Simulation summary

CoNi₂Si₆ (P3̄m1), (112̄0) surface plane, 7.6 Å film | PBE (remark: doubtful) | D(E) averaged from about 0.2 eV below to about 0.2 eV above EF: 0.249 states/eV per atom